Relaxed structures from a DFT study of COOH adsorbed on Mo(321) precovered with 3.0 (CH3)3CN per nm²

They can include metastable forms and reference structures, such as a clean host or a free molecule. Learned potentials proposed many of the starting structures, and made any amorphous part.

A slab (C21H46Mo99N5O2), relaxed in rev-vdW-DF2 with the first 45 atoms held:
173
Lattice="13.6343 0 0 -5.9991 12.2436 0 0 0 27.5" pbc="T T F"
Mo 0 0 6
Mo 2.363 1.36 6
Mo 4.727 2.721 6
Mo 7.09 4.081 6
Mo 9.453 5.442 6
Mo -1.818 6.802 6
Mo 0.545 8.162 6
Mo 2.909 9.523 6
Mo 5.272 10.883 6
Mo 9.271 0.291 6.841
Mo 11.635 1.652 6.841
Mo 0.364 3.012 6.841
Mo 2.727 4.373 6.841
Mo 5.09 5.733 6.841
Mo 7.453 7.093 6.841
Mo -3.818 8.454 6.841
Mo -1.454 9.814 6.841
Mo 0.909 11.175 6.841
Mo 4.908 0.583 7.683
Mo 7.272 1.943 7.683
Mo 9.635 3.304 7.683
Mo -1.636 4.664 7.683
Mo 0.727 6.025 7.683
Mo 3.09 7.385 7.683
Mo 5.454 8.745 7.683
Mo 7.817 10.106 7.683
Mo -3.454 11.466 7.683
Mo 0.545 0.875 8.525
Mo 2.909 2.235 8.525
Mo 5.272 3.595 8.525
Mo 7.635 4.956 8.525
Mo 9.998 6.316 8.525
Mo -1.272 7.677 8.525
Mo 1.091 9.037 8.525
Mo 3.454 10.397 8.525
Mo 5.817 11.758 8.525
Mo 9.817 1.166 9.366
Mo 12.18 2.526 9.366
Mo 0.909 3.887 9.366
Mo 3.272 5.247 9.366
Mo 5.636 6.608 9.366
Mo 7.999 7.968 9.366
Mo -3.272 9.328 9.366
Mo -0.909 10.689 9.366
Mo 1.454 12.049 9.366
Mo 3.091 0.111 10.216
Mo 5.452 1.476 10.218
Mo 7.801 2.837 10.204
Mo 10.175 4.191 10.216
Mo -1.089 5.543 10.176
Mo 1.275 6.917 10.23
Mo 3.644 8.272 10.214
Mo 5.996 9.627 10.234
Mo -5.273 11.004 10.214
Mo 3.483 3.135 11.044
Mo 8.22 5.847 11.034
Mo 12.378 0.415 11.077
Mo 1.115 1.782 11.075
Mo 5.838 4.495 11.066
Mo -3.061 7.199 11.065
Mo -0.682 8.597 11.063
Mo 1.663 9.948 11.078
Mo 4.028 11.288 11.092
Mo 10.345 2.068 11.819
Mo 8.021 0.711 11.908
Mo -0.937 3.419 11.896
Mo 1.45 4.759 11.919
Mo 3.829 6.143 11.909
Mo 6.211 7.49 11.889
Mo 8.564 8.849 11.908
Mo -2.722 10.22 11.852
Mo -0.374 11.605 11.918
Mo 3.659 0.987 12.759
Mo 5.988 2.373 12.776
Mo 8.404 3.71 12.752
Mo 10.765 5.049 12.76
Mo -0.554 6.445 12.8
Mo 1.9 7.776 12.767
Mo 6.651 10.483 12.782
Mo -4.674 11.883 12.765
Mo 4.211 9.175 12.861
Mo 6.423 5.339 13.448
Mo -2.54 8.102 13.443
Mo 12.851 1.256 13.468
Mo 1.593 2.632 13.466
Mo 3.973 3.953 13.544
Mo -0.154 9.423 13.482
Mo 2.1 10.82 13.541
Mo 4.535 12.129 13.521
Mo 8.728 6.696 13.557
Mo 8.528 1.558 14.212
Mo 4.431 6.817 14.248
Mo -4.423 9.67 14.246
Mo 6.172 0.196 14.348
Mo 10.889 2.833 14.341
Mo 1.893 5.619 14.297
Mo 6.689 8.273 14.292
Mo -2.207 11.065 14.347
Mo -0.44 4.183 14.432
N 3.876 10.436 14.566
C 0.054 6.827 14.785
N 3.638 5.177 15.308
N 8.499 7.958 15.302
O 0.13 8.13 15.437
O 0.246 5.844 15.712
N -1.025 11.769 15.798
N -1.643 3.463 15.857
H 6.205 10.155 15.91
H 2.866 8.366 15.979
H 5.369 8.495 16.001
C 4.026 10.213 16.031
H 10.557 6.255 16.105
H 5.209 3.097 16.173
H -2.638 7.992 16.177
H -0.538 8.164 16.156
H 1.916 9.819 16.321
H 6.035 4.649 16.423
C 5.378 9.569 16.359
H 4.804 12.203 16.447
H 2.674 2.943 16.456
C 2.882 9.328 16.522
H 3.027 12.075 16.547
H 8.195 5.566 16.567
C 3.877 4.738 16.709
C -3.228 7.191 16.666
C 8.93 7.609 16.68
C 5.22 4.007 16.796
C 3.975 11.556 16.772
H 12.527 1.091 16.952
H 10.09 2.05 17.117
C 2.745 3.801 17.145
H 1.785 4.335 17.126
C 8.087 6.448 17.219
H 7.022 6.724 17.247
H -4.283 9.69 17.182
H 3.511 1.188 17.334
H 0.263 2.177 17.265
C 11.957 3.174 17.296
H 4.684 6.668 17.327
H -3.267 11.836 17.278
C -1.085 11.775 17.265
H 6.086 1.363 17.444
H 5.541 9.506 17.446
H -1.829 9.733 17.377
H -0.043 9.874 17.497
C -0.775 1.95 17.553
H 9.875 3.761 17.566
C 3.884 5.97 17.623
H 2.92 6.497 17.564
C 8.767 8.843 17.583
H 2.967 9.13 17.603
H 7.715 9.152 17.639
H 1.044 12.108 17.576
C 3.579 0.157 17.701
C 10.508 2.874 17.718
H -2.847 7.062 17.692
C 6.086 0.339 17.842
H 5.445 3.724 17.837
C -1.001 10.33 17.788
H -0.118 4.602 17.859
H -1.766 5.254 17.936
H 4.046 11.408 17.862
C -1.156 4.361 18.118
H 2.916 3.426 18.167
H 8.403 6.174 18.239
H -0.794 1.67 18.619
H 9.122 8.633 18.604
H 4.058 5.675 18.67
H 3.487 0.163 18.799
H 10.457 2.583 18.78
H 6.021 0.391 18.941
H -1.073 10.309 18.887
H -1.202 4.118 19.191

A slab (C21H46Mo99N5O2), relaxed in rev-vdW-DF2 with the first 45 atoms held:
173
Lattice="13.6343 0 0 -5.9991 12.2436 0 0 0 27.5" pbc="T T F"
Mo 0 0 6
Mo 2.363 1.36 6
Mo 4.727 2.721 6
Mo 7.09 4.081 6
Mo 9.453 5.442 6
Mo -1.818 6.802 6
Mo 0.545 8.162 6
Mo 2.909 9.523 6
Mo 5.272 10.883 6
Mo 9.271 0.291 6.841
Mo 11.635 1.652 6.841
Mo 0.364 3.012 6.841
Mo 2.727 4.373 6.841
Mo 5.09 5.733 6.841
Mo 7.453 7.093 6.841
Mo -3.818 8.454 6.841
Mo -1.454 9.814 6.841
Mo 0.909 11.175 6.841
Mo 4.908 0.583 7.683
Mo 7.272 1.943 7.683
Mo 9.635 3.304 7.683
Mo -1.636 4.664 7.683
Mo 0.727 6.025 7.683
Mo 3.09 7.385 7.683
Mo 5.454 8.745 7.683
Mo 7.817 10.106 7.683
Mo -3.454 11.466 7.683
Mo 0.545 0.875 8.525
Mo 2.909 2.235 8.525
Mo 5.272 3.595 8.525
Mo 7.635 4.956 8.525
Mo 9.998 6.316 8.525
Mo -1.272 7.677 8.525
Mo 1.091 9.037 8.525
Mo 3.454 10.397 8.525
Mo 5.817 11.758 8.525
Mo 9.817 1.166 9.366
Mo 12.18 2.526 9.366
Mo 0.909 3.887 9.366
Mo 3.272 5.247 9.366
Mo 5.636 6.608 9.366
Mo 7.999 7.968 9.366
Mo -3.272 9.328 9.366
Mo -0.909 10.689 9.366
Mo 1.454 12.049 9.366
Mo 3.084 0.106 10.214
Mo 5.455 1.477 10.212
Mo 7.817 2.829 10.206
Mo 10.185 4.193 10.223
Mo -1.087 5.546 10.17
Mo 1.285 6.917 10.225
Mo 3.651 8.278 10.216
Mo 5.998 9.625 10.237
Mo -5.275 11.004 10.218
Mo 3.484 3.133 11.031
Mo 8.223 5.851 11.035
Mo 12.383 0.41 11.073
Mo 1.105 1.769 11.085
Mo 5.837 4.499 11.056
Mo -3.06 7.194 11.066
Mo -0.686 8.595 11.062
Mo 1.661 9.944 11.071
Mo 4.037 11.295 11.098
Mo 8.019 0.707 11.902
Mo 10.381 2.053 11.883
Mo -0.911 3.418 11.9
Mo 1.467 4.77 11.906
Mo 3.837 6.149 11.911
Mo 6.221 7.494 11.903
Mo 8.571 8.861 11.907
Mo -2.722 10.21 11.852
Mo -0.384 11.6 11.906
Mo 3.666 0.981 12.743
Mo 8.374 3.731 12.743
Mo 5.987 2.375 12.76
Mo 10.759 5.054 12.781
Mo -0.538 6.453 12.767
Mo 1.902 7.776 12.757
Mo 6.654 10.508 12.788
Mo -4.688 11.909 12.786
Mo 4.218 9.183 12.877
Mo 1.667 2.637 13.449
Mo -2.529 8.089 13.447
Mo 3.996 3.978 13.531
Mo 6.426 5.335 13.459
Mo -0.159 9.415 13.488
Mo 2.069 10.814 13.52
Mo 4.534 12.081 13.546
Mo 12.85 1.251 13.613
Mo 8.741 6.687 13.56
Mo 8.482 1.542 14.212
Mo -4.428 9.665 14.243
Mo 6.142 0.202 14.34
Mo 10.754 2.82 14.258
Mo -0.351 4.093 14.321
Mo 1.892 5.601 14.309
Mo 4.442 6.856 14.257
Mo 6.711 8.252 14.289
Mo -2.214 11.059 14.345
N 3.787 10.407 14.589
C 0.007 6.767 14.774
N 3.669 5.176 15.301
N 8.525 7.947 15.308
N -1.168 2.56 15.4
O 0.104 8.068 15.436
O 0.155 5.775 15.685
N -1.055 11.786 15.802
H 5.604 3.281 16.006
H 2.216 8.737 16.007
H -2.968 6.375 16.058
H 3.853 7.996 16.086
C 3.869 10.169 16.056
H 5.913 10.986 16.126
H 6.138 4.965 16.209
H -0.529 8.095 16.186
H 5.806 9.198 16.166
H 3.21 2.694 16.256
H -2.62 8.122 16.279
H 0.042 0.334 16.424
C 3.22 8.842 16.434
H 9.358 0.024 16.456
H 8.336 5.51 16.535
C 5.327 10.145 16.521
H 2 11.136 16.541
H 1.113 1.738 16.573
C 5.489 4.18 16.633
C 4.035 4.66 16.651
C -3.175 7.256 16.689
C 8.959 7.59 16.687
H 11.209 0.6 16.755
C -0.996 2.209 16.837
C 3.066 11.259 16.786
C 0.207 1.271 16.983
C 3.116 3.494 17.01
H 2.069 3.828 17.031
C 8.18 6.376 17.198
H 7.103 6.602 17.226
H -4.425 9.686 17.228
H -3.255 11.322 17.236
C 11.383 1.504 17.345
H 10.496 2.155 17.252
H 0.104 4.04 17.349
C -1.125 11.766 17.269
H 3.121 0.804 17.397
H -1.439 9.623 17.437
H 0.288 10.099 17.395
H 5.5 1.588 17.507
H -1.657 4.164 17.531
H 4.599 6.571 17.545
H 3.167 8.733 17.53
H 6.844 0.426 17.578
C 8.697 8.789 17.611
H 5.396 10.125 17.621
C -0.794 3.491 17.657
H 5.851 3.953 17.651
C 3.866 5.765 17.702
H 2.853 6.192 17.655
H -2.811 7.055 17.711
H 7.622 9.008 17.669
C -2.571 12.043 17.708
C -0.706 10.373 17.775
C 5.797 0.595 17.866
H 3.192 11.188 17.878
H 0.386 1.02 18.042
H 3.371 3.082 18
H 8.505 6.105 18.215
H 11.492 1.219 18.405
H 9.067 8.59 18.63
H -0.698 3.244 18.727
H 4.025 5.353 18.71
H -2.675 11.963 18.803
H -0.68 10.351 18.876
H 5.736 0.589 18.967

A slab (C21H46Mo99N5O2), relaxed in rev-vdW-DF2 with the first 45 atoms held:
173
Lattice="13.6343 0 0 -5.9991 12.2436 0 0 0 27.5" pbc="T T F"
Mo 0 0 6
Mo 2.363 1.36 6
Mo 4.727 2.721 6
Mo 7.09 4.081 6
Mo 9.453 5.442 6
Mo -1.818 6.802 6
Mo 0.545 8.162 6
Mo 2.909 9.523 6
Mo 5.272 10.883 6
Mo 9.271 0.291 6.841
Mo 11.635 1.652 6.841
Mo 0.364 3.012 6.841
Mo 2.727 4.373 6.841
Mo 5.09 5.733 6.841
Mo 7.453 7.093 6.841
Mo -3.818 8.454 6.841
Mo -1.454 9.814 6.841
Mo 0.909 11.175 6.841
Mo 4.908 0.583 7.683
Mo 7.272 1.943 7.683
Mo 9.635 3.304 7.683
Mo -1.636 4.664 7.683
Mo 0.727 6.025 7.683
Mo 3.09 7.385 7.683
Mo 5.454 8.745 7.683
Mo 7.817 10.106 7.683
Mo -3.454 11.466 7.683
Mo 0.545 0.875 8.525
Mo 2.909 2.235 8.525
Mo 5.272 3.595 8.525
Mo 7.635 4.956 8.525
Mo 9.998 6.316 8.525
Mo -1.272 7.677 8.525
Mo 1.091 9.037 8.525
Mo 3.454 10.397 8.525
Mo 5.817 11.758 8.525
Mo 9.817 1.166 9.366
Mo 12.18 2.526 9.366
Mo 0.909 3.887 9.366
Mo 3.272 5.247 9.366
Mo 5.636 6.608 9.366
Mo 7.999 7.968 9.366
Mo -3.272 9.328 9.366
Mo -0.909 10.689 9.366
Mo 1.454 12.049 9.366
Mo 3.096 0.11 10.224
Mo 5.461 1.47 10.243
Mo 7.812 2.836 10.219
Mo 10.191 4.207 10.206
Mo -1.075 5.565 10.223
Mo 1.264 6.905 10.243
Mo 3.627 8.286 10.219
Mo 5.998 9.622 10.207
Mo -5.27 11.005 10.211
Mo 12.381 0.396 10.989
Mo 1.657 9.937 11.034
Mo 1.12 1.783 11.079
Mo 3.493 3.138 11.062
Mo 5.828 4.486 11.065
Mo 8.211 5.863 11.062
Mo -3.044 7.215 11.064
Mo -0.692 8.583 11.084
Mo 4.019 11.285 11.077
Mo 6.18 7.494 11.841
Mo 7.996 0.687 11.905
Mo 10.37 2.031 11.871
Mo -0.911 3.424 11.889
Mo 3.829 6.138 11.914
Mo 8.533 8.866 11.907
Mo -2.748 10.204 11.865
Mo 1.468 4.777 11.956
Mo -0.37 11.565 11.96
Mo 8.377 3.746 12.725
Mo 6.568 10.499 12.735
Mo 3.667 0.98 12.772
Mo 10.739 5.026 12.757
Mo 1.889 7.821 12.764
Mo 4.216 9.173 12.764
Mo -4.695 11.87 12.778
Mo 6.007 2.333 12.851
Mo -0.547 6.455 12.894
Mo 8.69 6.717 13.445
Mo 12.876 1.229 13.517
Mo 1.656 2.64 13.484
Mo 4.009 3.975 13.547
Mo 6.409 5.372 13.464
Mo -2.596 8.095 13.472
Mo -0.18 9.461 13.464
Mo 2.176 10.775 13.543
Mo 4.605 12.138 13.474
Mo 8.577 1.541 14.19
Mo 4.443 6.959 14.207
Mo 10.755 2.9 14.272
Mo -0.41 4.067 14.292
Mo 6.723 8.362 14.346
Mo 1.853 5.639 14.354
Mo -4.534 9.716 14.353
Mo -2.257 11.042 14.358
Mo 6.149 0.057 14.499
N -0.068 5.978 14.977
N 3.667 5.302 15.245
N 2.095 12.064 15.265
C -0.733 1.959 15.502
H -2.235 7.778 15.659
H 10.769 0.036 15.814
H -0.007 8.672 15.772
N 7.839 9.146 15.806
H 4.332 10.516 15.798
O 12.147 3.001 15.917
H -2.571 6.017 15.937
N -1.188 11.84 15.864
H 5.79 3.762 16.12
H 0.44 0.661 16.203
H 6.142 5.492 16.339
C -0.487 6.595 16.267
C -1.985 6.881 16.281
H 2.788 1.2 16.426
H 3.586 2.871 16.412
H 1.372 7.729 16.391
C 4.234 11.461 16.356
C 0.289 7.888 16.502
O -0.081 1.41 16.566
C 4.036 4.952 16.648
H -3.764 11.768 16.558
C 2.763 11.829 16.58
C 5.542 4.649 16.727
H 2.233 9.742 16.715
H 9.346 1.656 16.939
H 2.187 3.816 16.952
C 2.829 0.31 17.063
C 3.275 3.696 17.066
H 6.247 7.385 17.076
H 5.455 8.989 17.103
H 4.096 7.068 17.197
C -1.727 12.051 17.218
H -0.815 4.706 17.325
H -2.31 7.152 17.297
C 7.631 9.037 17.257
C 2.082 10.664 17.296
H 4.765 11.36 17.316
C 8.713 0.88 17.409
H 5.316 1.711 17.42
H 0.854 5.305 17.413
C -0.199 5.611 17.417
H 8.709 7.149 17.386
H -2.327 9.967 17.381
H 1.003 10.84 17.375
H 6.985 11.114 17.408
H 7.692 1.275 17.478
H 0.084 8.291 17.506
C 6.273 8.387 17.529
C 3.673 6.125 17.572
H 2.585 6.252 17.635
H -3.919 8.594 17.67
H 5.853 4.46 17.768
C 8.73 8.146 17.852
C 7.668 10.42 17.919
H -4.955 10.838 17.889
H 2.367 0.535 18.037
C 5.11 0.812 18.016
C -1.769 10.709 17.972
H 3.495 3.424 18.111
H -0.76 10.317 18.151
H 6.064 0.364 18.319
H 2.501 10.518 18.305
H 9.099 0.709 18.427
H -0.416 6.087 18.386
H 4.057 5.952 18.59
H 6.09 8.272 18.61
H 4.576 1.114 18.931
H 8.593 8.034 18.94
H -2.268 10.835 18.947
H 7.364 10.346 18.975

A slab (C21H46Mo99N5O2), relaxed in rev-vdW-DF2 with the first 45 atoms held:
173
Lattice="13.6343 0 0 -5.9991 12.2436 0 0 0 27.5" pbc="T T F"
Mo 0 0 6
Mo 2.363 1.36 6
Mo 4.727 2.721 6
Mo 7.09 4.081 6
Mo 9.453 5.442 6
Mo -1.818 6.802 6
Mo 0.545 8.162 6
Mo 2.909 9.523 6
Mo 5.272 10.883 6
Mo 9.271 0.291 6.841
Mo 11.635 1.652 6.841
Mo 0.364 3.012 6.841
Mo 2.727 4.373 6.841
Mo 5.09 5.733 6.841
Mo 7.453 7.093 6.841
Mo -3.818 8.454 6.841
Mo -1.454 9.814 6.841
Mo 0.909 11.175 6.841
Mo 4.908 0.583 7.683
Mo 7.272 1.943 7.683
Mo 9.635 3.304 7.683
Mo -1.636 4.664 7.683
Mo 0.727 6.025 7.683
Mo 3.09 7.385 7.683
Mo 5.454 8.745 7.683
Mo 7.817 10.106 7.683
Mo -3.454 11.466 7.683
Mo 0.545 0.875 8.525
Mo 2.909 2.235 8.525
Mo 5.272 3.595 8.525
Mo 7.635 4.956 8.525
Mo 9.998 6.316 8.525
Mo -1.272 7.677 8.525
Mo 1.091 9.037 8.525
Mo 3.454 10.397 8.525
Mo 5.817 11.758 8.525
Mo 9.817 1.166 9.366
Mo 12.18 2.526 9.366
Mo 0.909 3.887 9.366
Mo 3.272 5.247 9.366
Mo 5.636 6.608 9.366
Mo 7.999 7.968 9.366
Mo -3.272 9.328 9.366
Mo -0.909 10.689 9.366
Mo 1.454 12.049 9.366
Mo 3.083 0.12 10.216
Mo 5.449 1.466 10.21
Mo 7.814 2.838 10.209
Mo 10.177 4.191 10.2
Mo -1.081 5.543 10.227
Mo 1.282 6.918 10.222
Mo 3.656 8.282 10.227
Mo 6.016 9.639 10.214
Mo -5.274 10.986 10.234
Mo 5.846 4.498 11.03
Mo -3.042 7.214 11.04
Mo 12.387 0.419 11.095
Mo 1.103 1.772 11.069
Mo 3.47 3.12 11.077
Mo 8.203 5.857 11.062
Mo -0.709 8.559 11.072
Mo 1.672 9.946 11.069
Mo 4.029 11.295 11.062
Mo -0.365 11.571 11.848
Mo 7.977 0.713 11.894
Mo 10.367 2.061 11.852
Mo -0.914 3.418 11.894
Mo 1.46 4.767 11.913
Mo 3.835 6.123 11.901
Mo 6.199 7.517 11.902
Mo 8.587 8.854 11.893
Mo -2.704 10.213 11.915
Mo 6.025 2.344 12.741
Mo 8.38 3.728 12.744
Mo 10.746 5.08 12.745
Mo 3.676 1.01 12.776
Mo -0.512 6.424 12.81
Mo 1.843 7.814 12.762
Mo 4.213 9.114 12.782
Mo 6.573 10.556 12.848
Mo -4.628 11.87 12.776
Mo 4.06 3.96 13.448
Mo 12.871 1.239 13.543
Mo 6.348 5.322 13.534
Mo 8.806 6.702 13.46
Mo -0.12 9.451 13.467
Mo 2.176 10.794 13.455
Mo 4.435 12.184 13.511
Mo 1.567 2.588 13.582
Mo -2.534 8.072 13.591
Mo 2.033 5.548 14.231
Mo 6.802 8.23 14.218
Mo -2.058 11.053 14.233
Mo 8.526 1.57 14.316
Mo 10.82 2.929 14.325
Mo -0.502 4.215 14.348
Mo 4.275 6.888 14.275
Mo -4.585 9.648 14.287
Mo 6.171 0.189 14.354
N 6.155 11.759 14.562
N 1.312 3.88 15.301
N 6.114 6.567 15.291
N -2.776 9.348 15.303
N 7.338 0.923 15.795
H 8.14 4.756 15.938
H 5.551 9.395 15.886
H 3.851 3.513 15.997
H 8.666 6.465 16.018
C 6.251 11.472 16.019
H -5.216 11.791 15.971
C -1.793 4.285 16.098
H 7.877 10.034 16.07
H 4.267 10.579 16.092
H 3.073 1.919 16.167
H -0.811 7.64 16.204
H -0.209 9.326 16.202
O 10.858 3.492 16.366
H 5.825 4.14 16.45
C 5.297 10.342 16.403
C 7.685 11.094 16.408
H 12.413 1.344 16.508
C 8.06 5.685 16.524
H 10.768 0.693 16.569
C 3.15 2.923 16.617
C 6.602 6.146 16.635
C 1.782 3.6 16.685
C -0.882 8.611 16.717
C -2.325 9.134 16.706
C 11.819 0.471 16.802
H 0.781 1.694 16.873
H 2.548 5.635 16.939
H -3.201 7.167 16.86
H -1.777 11.224 16.918
O -1.604 5.26 17.016
C 5.764 4.982 17.156
H 5.19 0.585 17.347
C 7.347 0.895 17.265
H 4.711 5.279 17.26
H 7.111 8.166 17.294
H 1.023 10.983 17.348
C 0.845 2.643 17.423
C 1.862 4.933 17.45
C -3.237 8.121 17.399
H 9.356 8.477 17.411
C -2.395 10.477 17.446
H 2.737 11.461 17.352
H 9.369 1.706 17.507
H 5.698 2.275 17.515
H 8.088 2.932 17.454
H -0.164 3.061 17.531
H 0.87 5.404 17.502
H 8.503 5.512 17.519
H 5.325 10.157 17.489
H -3.427 10.855 17.487
H 7.816 11.066 17.502
H 3.588 2.828 17.622
C 6.491 7.317 17.619
H -2.319 5.17 17.691
H 5.448 7.658 17.696
H -0.513 8.488 17.749
C 1.74 11.726 17.729
C 5.948 1.244 17.787
C 8.34 1.926 17.817
H 11.919 0.317 17.889
H 6.132 4.646 18.139
H 1.241 2.432 18.43
H -2.914 7.958 18.441
H 2.238 4.777 18.474
H -2.009 10.389 18.474
H 6.832 7.008 18.621
H 1.756 11.672 18.83
H 5.904 1.147 18.884
H 8.309 1.936 18.919

A slab (C20H45Mo99N5), relaxed in rev-vdW-DF2 with the first 45 atoms held:
169
Lattice="13.6343 0 0 -5.9991 12.2436 0 0 0 27.5" pbc="T T F"
Mo 0 0 6
Mo 2.363 1.36 6
Mo 4.727 2.721 6
Mo 7.09 4.081 6
Mo 9.453 5.442 6
Mo -1.818 6.802 6
Mo 0.545 8.162 6
Mo 2.909 9.523 6
Mo 5.272 10.883 6
Mo 9.271 0.291 6.841
Mo 11.635 1.652 6.841
Mo 0.364 3.012 6.841
Mo 2.727 4.373 6.841
Mo 5.09 5.733 6.841
Mo 7.453 7.093 6.841
Mo -3.818 8.454 6.841
Mo -1.454 9.814 6.841
Mo 0.909 11.175 6.841
Mo 4.908 0.583 7.683
Mo 7.272 1.943 7.683
Mo 9.635 3.304 7.683
Mo -1.636 4.664 7.683
Mo 0.727 6.025 7.683
Mo 3.09 7.385 7.683
Mo 5.454 8.745 7.683
Mo 7.817 10.106 7.683
Mo -3.454 11.466 7.683
Mo 0.545 0.875 8.525
Mo 2.909 2.235 8.525
Mo 5.272 3.595 8.525
Mo 7.635 4.956 8.525
Mo 9.998 6.316 8.525
Mo -1.272 7.677 8.525
Mo 1.091 9.037 8.525
Mo 3.454 10.397 8.525
Mo 5.817 11.758 8.525
Mo 9.817 1.166 9.366
Mo 12.18 2.526 9.366
Mo 0.909 3.887 9.366
Mo 3.272 5.247 9.366
Mo 5.636 6.608 9.366
Mo 7.999 7.968 9.366
Mo -3.272 9.328 9.366
Mo -0.909 10.689 9.366
Mo 1.454 12.049 9.366
Mo 3.092 0.109 10.213
Mo 5.456 1.474 10.218
Mo 7.801 2.836 10.203
Mo 10.18 4.19 10.216
Mo -1.083 5.555 10.219
Mo 1.286 6.924 10.231
Mo 3.648 8.274 10.216
Mo 5.997 9.629 10.236
Mo -5.276 11.001 10.214
Mo 3.485 3.138 11.041
Mo 8.219 5.848 11.037
Mo 12.376 0.416 11.086
Mo 1.119 1.772 11.066
Mo 5.837 4.492 11.068
Mo -3.074 7.205 11.067
Mo -0.688 8.591 11.067
Mo 1.67 9.943 11.075
Mo 4.025 11.29 11.096
Mo 10.344 2.072 11.831
Mo -2.732 10.215 11.848
Mo 8.024 0.715 11.906
Mo -0.921 3.414 11.909
Mo 1.456 4.756 11.903
Mo 3.822 6.152 11.912
Mo 6.208 7.488 11.89
Mo 8.56 8.845 11.915
Mo -0.373 11.599 11.913
Mo 3.662 0.982 12.749
Mo 6 2.373 12.774
Mo 8.403 3.719 12.757
Mo 10.755 5.068 12.754
Mo -0.536 6.444 12.765
Mo 1.847 7.764 12.787
Mo 6.643 10.482 12.786
Mo -4.678 11.878 12.769
Mo 4.206 9.179 12.858
Mo 1.628 2.597 13.445
Mo 12.856 1.238 13.467
Mo 3.969 3.954 13.539
Mo 6.419 5.343 13.451
Mo -2.492 8.092 13.459
Mo -0.177 9.434 13.461
Mo 2.093 10.814 13.549
Mo 4.532 12.129 13.529
Mo 8.735 6.707 13.563
Mo 8.539 1.568 14.22
Mo 4.425 6.823 14.244
Mo -4.425 9.672 14.241
Mo 6.166 0.186 14.334
Mo 10.866 2.846 14.316
Mo -0.386 4.227 14.328
Mo 1.862 5.534 14.274
Mo 6.677 8.268 14.296
Mo -2.206 11.057 14.345
N 3.864 10.43 14.571
N 3.649 5.205 15.308
N 8.489 7.966 15.298
N -1.557 3.513 15.768
N -1.018 11.753 15.79
H 6.195 10.145 15.905
H 2.868 8.354 16.005
H 5.357 8.486 16.003
C 4.019 10.208 16.036
H 5.309 3.149 16.131
H 10.492 6.216 16.123
H -2.602 7.92 16.16
H 1.906 9.803 16.333
H 2.828 2.875 16.425
H 6.077 4.731 16.381
C 5.37 9.56 16.359
C 2.877 9.322 16.538
H 3.039 12.085 16.545
H 4.818 12.192 16.454
H 8.139 5.617 16.633
C 3.92 4.737 16.694
C -3.248 7.171 16.662
C 8.927 7.641 16.68
C 5.292 4.056 16.758
C 3.978 11.554 16.775
H 12.592 1.157 16.93
H 0.366 2.219 17.141
C 2.837 3.739 17.111
H 1.845 4.213 17.061
H -4.226 9.721 17.122
H 10.214 2.129 17.171
C -1.551 3.262 17.214
C 8.054 6.521 17.257
H 6.996 6.823 17.28
H -1.844 9.669 17.324
H -0.068 9.745 17.314
C -1.05 11.695 17.257
H -3.231 11.801 17.297
H 4.654 6.68 17.361
H 5.541 9.499 17.446
H 3.58 1.13 17.452
H 6.134 1.269 17.486
C -0.663 2.031 17.482
H 10.009 3.869 17.508
H 1.086 12.004 17.542
H 0.015 4.736 17.581
C 3.885 5.943 17.643
H 2.902 6.436 17.605
C 8.806 8.901 17.551
H 2.965 9.138 17.621
H 7.763 9.241 17.611
C 3.631 0.075 17.746
C 10.649 2.994 17.7
H -2.869 7.047 17.689
C -0.977 10.226 17.705
C 6.136 0.228 17.843
H 5.542 3.776 17.795
H -1.631 5.352 17.819
H 4.042 11.407 17.866
C -0.983 4.479 17.96
H 3.001 3.381 18.14
H 8.367 6.27 18.284
H -0.643 1.791 18.558
H 9.169 8.711 18.573
H 4.077 5.626 18.68
H 3.551 0.008 18.843
H 10.632 2.778 18.78
H -0.969 10.155 18.804
H 6.091 0.237 18.944
H -0.904 4.269 19.038
